Compound	Space group	System	Theory	Remark	Result
indium(III) phosphide	-	technetium-on-indium substitution, charge 0, atom: In with 4 P at 2.56 to 2.60 Å, 4.1 Å from the defect	DFT (r2SCAN)	-	QTAIM atomic charge of In in the ground state 0.80 e; In Bader charge variation ΔQ with respect to the perfect lattice -0.02 e
AlMo₃	Pm3̄n	indium-on-molybdenum substitution	DFT (r2SCAN)	-	QTAIM atomic charge q(In) -0.27 e; atomic magnetic moment of indium 0 μB; defect relaxation volume 6.8 Å³; minimum In-Mo distance 2.62 Å; minimum In-Al distance 2.80 Å
hydroxylated (111)-oriented slab of bixbyite In₂O₃ with 3.4 bridged OH groups per nm²	-	surface In atom (bonded to 5 O; 1.5 Å below the adsorbate-free surface's top heavy atom) beside the adsorbed product of the step O-H* + Si2Cl6 → O-Si(SiCl3)Cl2* + HCl (SiCl3 = trichlorosilyl), surface coverage 0.56 nm⁻²	r2SCAN on r2SCAN+rVV10 geometries	the product may have lower forms	Q_Bader of In (ground state) 1.88 e; q_Bader(In) with the core hole (hole charge included) 2.29 e
In-atom interstitial in amorphous SiCN:H film material with hydrogen concentration of 21 at.%	-	total cell charge +1, mean over cells of the lowest-energy site	DFT (r2SCAN)	the glass is a bond-switching model; the guest binds to a flaw of the glass in some cells	electrons lost by In according to Bader charge analysis 0.76 e; net spin moment 0.0 μB
metallic rhodium	Fm3̄m	cleavage fracture on a (111) plane decorated with In_Rh substitutional defects, Γ_In = 4.0 nm⁻² (1 per 4 primitive 2D cells), cell charge q = 0, cut between atomic planes spaced by 2.19 Å, post-cleavage state with In on the geometry-optimized surface	DFT (r2SCAN)	r2SCAN probably overstates the clean faces' magnetism	QTAIM atomic charge q(In) 0.64 e; minimum In-Rh distance 2.742 Å; height of indium relative to the outermost substrate atom 0.54 Å
monoclinic gallia	-	indium-on-gallium substitution neighboring a germanium-on-gallium substitution, charge +1, on the Ga site with 4 O at 1.84 to 1.87 Å and the Ga site with 6 O at 1.94 to 2.07 Å, atom: In with 6 O at 2.08 to 2.19 Å, part of the defect	DFT (r2SCAN)	-	QTAIM atomic charge of In in the ground state 1.98 e
clean Pt(111)	-	In atom (in CH3In; bonded to C, and to 3 Pt of the surface) of reacted InMe3 (split into CH3In (on Pt) and 2 × CH3 (on Pt)), surface coverage 0.94 nm⁻²	r2SCAN on r2SCAN+rVV10 geometries	other products may be lower	Q_Bader of In (ground state) 1.04 e; q_Bader(In) with the core hole (hole charge included) 1.16 e; extra electrons in the adsorbate's Bader volumes with the core hole relative to the ground state (overestimate of charge transfer) 0.90
cobalt disilicide	Fm3̄m	indium-on-silicon substitution	DFT (r2SCAN)	-	QTAIM atomic charge q(In) 0.57 e; atomic magnetic moment of indium 0 μB; minimum In-Co distance 2.45 Å; minimum In-Si distance 2.73 Å
one In atom on unsupported 1H-MoS₂ monolayer at 4% biaxial tensile strain with a closest pair of S vacancies split between the two faces	-	adsorbed state, relaxed	r2SCAN+rVV10	-	electrons lost by In according to Bader charge analysis 0.52 e; Hirshfeld spin moment of In 0.01 μB; net spin moment 1 μB; minimum In–S distance 3.39 Å; minimum In–Mo distance 3.39 Å
Ni2Si	Pnma	In on Ni's site, the lowest of the inequivalent sites	DFT (r2SCAN)	-	QTAIM atomic charge q(In) 0.63 e; atomic magnetic moment of indium 0 μB; defect relaxation volume 12.5 Å³; minimum In-Ni distance 2.57 Å; minimum In-Si distance 2.59 Å
In substituting for W in amorphous W₄N	-	unweighted average over sites	DFT (r2SCAN)	a learned potential made the glass	electrons lost by In according to Bader charge analysis 0.09 e; QTAIM atomic volume of In 16.4 Å³; on-site magnetic moment of In 0 μB; shortest In–X distance (X = any atom) 2.54 Å